formula, space group, system, functional, remark, result
Co₄Pt₅Ni, "P4/mmm, tetragonal", -, EAM (force field), -, elastic constant C44 94.76 GPa; Poisson's ratio (Hill average) 0.372; longitudinal speed of sound in a polycrystal 4.391 km/s; transverse speed of sound in a polycrystal 1.980 km/s; elastic Debye temperature 283.9 K
quadruple perovskite SrFe₄Cu₃O₁₂, -, -, r²SCAN+rVV10, -, density of states within about 0.4 eV of the Fermi level 0.237 states/eV per atom; spin polarisation near the Fermi level 12.48 %; largest spin moment on one atom 3.248 μB
SrPtAu11, P-1, "Cu substituting for Au (next to 11 Au, 1 Pt and 1 Sr), 1 in 22", r²SCAN, doubtful: the result may have an error that comes from the set-up or the analysis, mean distance from the doped site to its 13 nearest neighbours 3.095 Å
Mo₂MnV₂Co, "C2/m, monoclinic", -, LDA (VWN), -, density of states within about 0.4 eV of the Fermi level 1.295 states/eV per atom
MgPd₆Ga₈, -, "(101̄1) slab, around 12 Å in thickness, indices relative to the ordered structure's axes, outermost Ga exchanged for In", r²SCAN, -, density of states within about 0.2 eV of the Fermi level 0.284 states/eV per atom
MgHfAs₂, "R3̄m, rhombohedral", -, PET-OMat-S (machine-learned potential), -, energy of formation -0.75 eV per atom
MgBeSn2As4, I-4, "(100) surface, 14.4 Å film", r²SCAN, -, surface energy 0.84 J/m²
Ca₃Ag₂Zn, "P4/mmm, tetragonal", "Sc substituting for Ca (next to 4 Ag and 4 Zn), substituted fraction x = 1/12", MACE-MPA-0 (machine-learned potential), -, substitution energy 0.13 eV
KTaO3, Cmmm, "neutral H interstitial, 30-atom cell, from the pure elements", r²SCAN, -, defect formation energy 1.28 eV
AuRhO₂, "P6₃/mmc, hexagonal", -, GGA-PBEsol, -, elastic constant C13 165.3 GPa; elastic constant C33 377.1 GPa; elastic constant C44 32.57 GPa; Poisson's ratio (Hill average) 0.381; longitudinal speed of sound in a polycrystal 4.844 km/s; transverse speed of sound in a polycrystal 2.127 km/s
Hf₅NbRh₄, "P4/mmm, tetragonal", "(110) surface plane, slab thickness = 7.0 Å", r²SCAN, -, work function 4.14 eV
In₃GaPAs₃, "P1, triclinic", "Sb substituting for As (next to 4 In), substituted fraction x = 1/12", LMBJ, -, theoretical widest gap near the Fermi level 0.617 eV; theoretical gap between filled and empty levels 0.617 eV
SrLaAsS, "R3m, rhombohedral", "neutral native S interstitial, periodic cell with 28 atoms", r²SCAN, -, theoretical widest gap near the Fermi level 1.135 eV; theoretical gap between filled and empty levels 1.135 eV
PdAuO₂, "P6₃/mmc, hexagonal", "neutral Au antisite on the Pd site, 32-atom simulation cell, with respect to the elemental phases", MACE-MPA-0 (machine-learned potential), -, defect formation energy 1.18 eV
Ta₄Ir₄Al₇Pb, "I4/mmm, tetragonal", middle one of the dopant pairs, GGA-PBEsol, -, density of states within about 0.4 eV of the Fermi level 0.370 states/eV per atom
La₂YNi, "P4mm, tetragonal", "(110) surface plane, slab thickness = 7.4 Å", GGA-PBEsol, -, surface energy 0.94 J/m²